First-principles data

The (110) surface of Ti4MoNi in P4/mmm (8.7 Å film) was studied in mBEEF (remark: doubtful: it includes the strain energy of another functional's geometry), where its surface energy equals 1.86 J/m². Within HSE06, the (311) surface of PtIn2 in Fm-3m (9.6 Å film) (remark: doubtful: it includes the strain energy of another functional's geometry) is found to have a surface energy of 1.21 J/m².